First-principles data

Compound, Symmetry, System, Method, Remark, Result
BiSb3Se2Te4, -, "2D sheet, +1.6% in-plane uniaxial strain perpendicular to the shortest lattice vector, other dimensions fixed", PBEsol, -, "energy relative to the unstrained cell 1.320 meV/atom; uniaxial stress, positive in tension 1.021 N/m"
Ga2InP2As, No. 44, -2.4% axial strain in the [100] direction, PBE, -, "energy relative to the unstrained cell 4.683 meV/atom; uniaxial stress, positive in tension -2.671 GPa"
GaInAs2, No. 156, "ε_biax = +1.6% in the (0001) plane, all other strains zero", MACE-MPA-0 (machine-learned potential), -, "energy relative to the unstrained cell 5.173 meV/atom; mean in-plane stress, positive in tension 1.863 GPa"
Ta6GeSi, No. 200, +1% equibiaxial strain in (001), MACE-MPA-0 (machine-learned potential), -, "energy relative to the unstrained cell 4.077 meV/atom; mean in-plane stress, positive in tension 3.832 GPa"
Ni2CoFe, No. 47, "ε_biax = -3% in the (001) plane, all other strains zero", EAM (force field), -, "energy relative to the unstrained cell 26.70 meV/atom; mean in-plane stress, positive in tension -13.85 GPa"
Ni3CoSi8, No. 221, -0.8% equibiaxial strain in (110), PBEsol, -, "energy relative to the unstrained cell 1.713 meV/atom; mean in-plane stress, positive in tension -2.649 GPa"
AuCu3Sn4, P2/m, +0.8% biaxial strain in the (001) plane, PBE, doubtful, energy relative to the unstrained cell 0.270 meV/atom
ZrP2, No. 62, -0.5% axial strain in the [010] direction, MACE-MPA-0 (machine-learned potential), -, "energy relative to the unstrained cell 0.264 meV/atom; uniaxial stress, positive in tension -1.039 GPa"
In2CuCoLi4, No. 160, +0.75% equibiaxial strain in (11-20), MACE-MPA-0 (machine-learned potential), -, "energy relative to the unstrained cell 0.569 meV/atom; mean in-plane stress, positive in tension 0.768 GPa"
InGa2N3, No. 146, -0.8% axial strain in the [0001] direction, GFN1-xTB (tight binding), -, "energy relative to the unstrained cell 0.416 meV/atom; uniaxial stress, positive in tension -1.175 GPa"
2H-SiC, -, "ε_biax = +1.5% in the (0001) plane, all other strains zero", PET-OMat-S (machine-learned potential), -, "energy relative to the unstrained cell 8.392 meV/atom; mean in-plane stress, positive in tension 8.263 GPa"
GeSiN2O, No. 8, "ε_biax = -2.25% in the (001) plane, all other strains zero", CHGNet 0.3.0 (machine-learned potential), -, "energy relative to the unstrained cell 7.894 meV/atom; mean in-plane stress, positive in tension -4.148 GPa"
AlInO3, No. 194, +0.5% axial strain in the [0001] direction, PBEsol, -, "energy relative to the unstrained cell 0.162 meV/atom; uniaxial stress, positive in tension 1.162 GPa"
Cu3In2GaSe6, P-4m2, "+1% biaxial strain in the (001) plane, other dimensions held", revPBE+D3(BJ), -, "energy relative to the unstrained cell 1.441 meV/atom; mean in-plane stress, positive in tension 1.321 GPa"
In2PAs, No. 122, "+1.5% strain along [001], no Poisson relaxation", PBEsol, -, "energy relative to the unstrained cell 1.613 meV/atom; uniaxial stress, positive in tension 1.247 GPa"
ScGe2NbO8, No. 82, -1% axial strain in the [001] direction, MACE-MPA-0 (machine-learned potential), -, "energy relative to the unstrained cell 0.648 meV/atom; uniaxial stress, positive in tension -1.995 GPa"
Mo2WS6, No. 8, "+1.5% strain along [010], no Poisson relaxation", GFN1-xTB (tight binding), -, "energy relative to the unstrained cell 2.043 meV/atom; uniaxial stress, positive in tension 2.447 GPa"
AuNi4Co2Fe, No. 25, +2% equibiaxial strain in (100), EAM (force field), -, "energy relative to the unstrained cell 3.821 meV/atom; mean in-plane stress, positive in tension 2.418 GPa"
Mo4W, No. 69, +2% equibiaxial strain in (001), MACE-MPA-0 (machine-learned potential), -, "energy relative to the unstrained cell 17.19 meV/atom; mean in-plane stress, positive in tension 8.431 GPa"
Nb4TiN5, I4/mmm, +1% biaxial strain in the (100) plane, PBE, -, "energy relative to the unstrained cell 3.313 meV/atom; mean in-plane stress, positive in tension 4.799 GPa"
Hf2GeSiO8, No. 82, +1.5% axial strain in the [100] direction, MACE-MPA-0 (machine-learned potential), -, "energy relative to the unstrained cell 2.209 meV/atom; uniaxial stress, positive in tension 4.613 GPa"
CoMnLi2P2, No. 115, +1% equibiaxial strain in (001), MACE-MPA-0 (machine-learned potential), -, "energy relative to the unstrained cell 1.213 meV/atom; mean in-plane stress, positive in tension 1.397 GPa"
Bi4SeTe5, -, "2D sheet, uniaxially strained by +1% along a shortest lattice vector", PBE, -, "energy relative to the unstrained cell 0.423 meV/atom; uniaxial stress, positive in tension 0.501 N/m"
zinc-blende AlN, -, +0.75% axial strain in the [111] direction, PBE, -, "energy relative to the unstrained cell 0.749 meV/atom; uniaxial stress, positive in tension 3.078 GPa"